{"formula": "gas-phase reaction In(NEtMe)3 + H2O → In(NEtMe)2(OH) + HNEtMe", "xc": "transition-state theory on r²SCAN-D4//PBE0-D3(BJ)", "remark": "not checked against measurements; the saddle lies below the separated products; the reactants first form a complex; the barrier from the reactants' complex may be much higher", "log10 of the pseudo-first-order rate constant in s⁻¹ at 100 Pa of co-reactant and 400 °C": 6.4}
{"formula": "gas-phase reaction SiF4 + H2S → SiF3(SH) + HF", "xc": "transition-state theory on CCSD(T)//PBE0-D3(BJ)", "remark": "not checked against measurements; the barrier from the reactants' complex may be much higher", "log10 of the pseudo-first-order rate constant in s⁻¹ at 100 Pa of co-reactant and 200 °C": -17.5, "log10 of the pseudo-first-order rate constant in s⁻¹ at 100 Pa of co-reactant and 300 °C": -13.9, "log10 of the pseudo-first-order rate constant in s⁻¹ at 100 Pa of co-reactant and 400 °C": -11.3}
{"formula": "gas-phase reaction SiMe2(OMe)2 + NH3 → SiMe(NH2)(OMe)2 + CH4", "xc": "transition-state theory on ωB97M(2)//PBE0-D3(BJ)", "remark": "not checked against measurements; the barrier from the reactants' complex may be much higher", "log10 of the pseudo-first-order rate constant in s⁻¹ at 100 Pa of co-reactant and 200 °C": -21.1, "log10 of the pseudo-first-order rate constant in s⁻¹ at 100 Pa of co-reactant and 300 °C": -17.0, "log10 of the pseudo-first-order rate constant in s⁻¹ at 100 Pa of co-reactant and 400 °C": -14.1}
{"formula": "the gas-phase reaction TiEt4 + NH3 → TiEt3(NH2) + C2H6", "xc": "transition-state theory on ωB97M-V//PBE0-D3(BJ)", "remark": "not checked against measurements; the barrier from the reactants' complex may be much higher", "log10 of the pseudo-first-order rate constant in s⁻¹ at 100 Pa of co-reactant and 200 °C": -4.7, "log10 of the pseudo-first-order rate constant in s⁻¹ at 100 Pa of co-reactant and 300 °C": -3.6, "log10 of the pseudo-first-order rate constant in s⁻¹ at 100 Pa of co-reactant and 400 °C": -2.8}
{"formula": "the gas-phase reaction SiH2Br2 + HF → SiHFBr2 + H2", "xc": "transition-state theory on PBE0-D3(BJ)", "remark": "not checked against measurements; the barrier from the reactants' complex may be much higher", "log10 of the pseudo-first-order rate constant in s⁻¹ at 100 Pa of co-reactant and 200 °C": -10.0, "log10 of the pseudo-first-order rate constant in s⁻¹ at 100 Pa of co-reactant and 300 °C": -7.7, "log10 of the pseudo-first-order rate constant in s⁻¹ at 100 Pa of co-reactant and 400 °C": -6.1}
{"formula": "gas-phase reaction Nb(NMe2)5 + NH3 → Nb(NH2)(NMe2)4 + HNMe2", "xc": "transition-state theory on ωB97M-V//PBE0-D3(BJ)", "remark": "not checked against measurements; the barrier from the reactants' complex may be much higher", "log10 of the pseudo-first-order rate constant in s⁻¹ at 100 Pa of co-reactant and 200 °C": -1.9, "log10 of the pseudo-first-order rate constant in s⁻¹ at 100 Pa of co-reactant and 300 °C": -1.2, "log10 of the pseudo-first-order rate constant in s⁻¹ at 100 Pa of co-reactant and 400 °C": -0.8}
{"formula": "gas-phase reaction ZnH2 + NH3 → ZnH(NH2) + H2", "xc": "transition-state theory on ωB97M(2)//PBE0-D3(BJ)", "remark": "not checked against measurements; the barrier from the reactants' complex may be much higher", "log10 of the pseudo-first-order rate constant in s⁻¹ at 100 Pa of co-reactant and 200 °C": -7.3, "log10 of the pseudo-first-order rate constant in s⁻¹ at 100 Pa of co-reactant and 300 °C": -5.2, "log10 of the pseudo-first-order rate constant in s⁻¹ at 100 Pa of co-reactant and 400 °C": -3.7}
{"formula": "the gas-phase reaction ZnEt2 + H2S → ZnEt(SH) + C2H6", "xc": "transition-state theory on ωB97M-V//PBE0-D3(BJ)", "remark": "not checked against measurements; the barrier from the reactants' complex may be much higher", "log10 of the pseudo-first-order rate constant in s⁻¹ at 100 Pa of co-reactant and 200 °C": -5.9, "log10 of the pseudo-first-order rate constant in s⁻¹ at 100 Pa of co-reactant and 300 °C": -4.4, "log10 of the pseudo-first-order rate constant in s⁻¹ at 100 Pa of co-reactant and 400 °C": -3.4}
{"formula": "gas-phase reaction Ir(dmap)3 + H2O → Ir(OH)(dmap)2 + Hdmap", "case": "dmap: 1-dimethylamino-2-propoxo", "xc": "transition-state theory on r²SCAN-D4//PBE0-D3(BJ)", "remark": "not checked against measurements; the saddle lies below the separated products; the barrier from the reactants' complex may be much higher", "log10 of the pseudo-first-order rate constant in s⁻¹ at 100 Pa of co-reactant and 200 °C": 3.3, "log10 of the pseudo-first-order rate constant in s⁻¹ at 100 Pa of co-reactant and 300 °C": 3.2, "log10 of the pseudo-first-order rate constant in s⁻¹ at 100 Pa of co-reactant and 400 °C": 3.1}
{"formula": "the gas-phase reaction HfCp2Cl2 + HF → HfCpFCl2 + CpH", "xc": "transition-state theory on r²SCAN-D4//PBE0-D3(BJ)", "remark": "not checked against measurements; the barrier from the reactants' complex may be much higher", "log10 of the pseudo-first-order rate constant in s⁻¹ at 100 Pa of co-reactant and 200 °C": -4.4, "log10 of the pseudo-first-order rate constant in s⁻¹ at 100 Pa of co-reactant and 300 °C": -3.2, "log10 of the pseudo-first-order rate constant in s⁻¹ at 100 Pa of co-reactant and 400 °C": -2.3}
{"formula": "gas-phase reaction TaCl5 + HF → TaFCl4 + HCl", "xc": "transition-state theory on ωB97M(2)//PBE0-D3(BJ)", "remark": "not checked against measurements; the reactants first form a complex; the barrier from the reactants' complex may be much higher", "log10 of the pseudo-first-order rate constant in s⁻¹ at 100 Pa of co-reactant and 200 °C": 3.1, "log10 of the pseudo-first-order rate constant in s⁻¹ at 100 Pa of co-reactant and 300 °C": 3.1, "log10 of the pseudo-first-order rate constant in s⁻¹ at 100 Pa of co-reactant and 400 °C": 3.2}
{"formula": "gas-phase reaction InH3 + NH3 → InH2(NH2) + H2", "xc": "transition-state theory on PBE0-D3(BJ)", "remark": "not checked against measurements; the barrier from the reactants' complex may be much higher", "log10 of the pseudo-first-order rate constant in s⁻¹ at 100 Pa of co-reactant and 200 °C": -4.0, "log10 of the pseudo-first-order rate constant in s⁻¹ at 100 Pa of co-reactant and 300 °C": -2.6, "log10 of the pseudo-first-order rate constant in s⁻¹ at 100 Pa of co-reactant and 400 °C": -1.7}
{"formula": "gas-phase reaction Se(OMe)2 + NH3 → Se(NH2)(OMe) + MeOH", "xc": "transition-state theory on CCSD(T)//PBE0-D3(BJ)", "remark": "not checked against measurements; the barrier from the reactants' complex may be much higher", "log10 of the pseudo-first-order rate constant in s⁻¹ at 100 Pa of co-reactant and 200 °C": -13.3, "log10 of the pseudo-first-order rate constant in s⁻¹ at 100 Pa of co-reactant and 300 °C": -10.5, "log10 of the pseudo-first-order rate constant in s⁻¹ at 100 Pa of co-reactant and 400 °C": -8.6}
{"formula": "gas-phase reaction Sc(iPr-amd)3 + H2O → Sc(OH)(iPr-amd)2 + HiPr-amd", "case": "iPr-amd: N,N'-diisopropylacetamidinato", "xc": "transition-state theory on ωB97M-V", "remark": "not checked against measurements; the saddle lies below the separated products; the reactants first form a complex; the barrier from the reactants' complex may be much higher", "log10 of the pseudo-first-order rate constant in s⁻¹ at 100 Pa of co-reactant and 200 °C": 2.0, "log10 of the pseudo-first-order rate constant in s⁻¹ at 100 Pa of co-reactant and 300 °C": 1.9, "log10 of the pseudo-first-order rate constant in s⁻¹ at 100 Pa of co-reactant and 400 °C": 1.8}
{"formula": "the gas-phase reaction TaF5 + SiH4 → TaHF4 + SiH3F", "xc": "transition-state theory on ωB97M(2)//PBE0-D3(BJ)", "remark": "not checked against measurements", "log10 of the pseudo-first-order rate constant in s⁻¹ at 100 Pa of co-reactant and 200 °C": -4.8, "log10 of the pseudo-first-order rate constant in s⁻¹ at 100 Pa of co-reactant and 300 °C": -3.4, "log10 of the pseudo-first-order rate constant in s⁻¹ at 100 Pa of co-reactant and 400 °C": -2.4}
{"formula": "gas-phase reaction Sn(OEt)4 + NH3 → Sn(NH2)(OEt)3 + EtOH", "xc": "transition-state theory on ωB97M(2)//PBE0-D3(BJ)", "remark": "not checked against measurements; the saddle lies below the separated products; the barrier from the reactants' complex may be much higher", "log10 of the pseudo-first-order rate constant in s⁻¹ at 100 Pa of co-reactant and 200 °C": 0.5, "log10 of the pseudo-first-order rate constant in s⁻¹ at 100 Pa of co-reactant and 300 °C": 0.8, "log10 of the pseudo-first-order rate constant in s⁻¹ at 100 Pa of co-reactant and 400 °C": 1.1}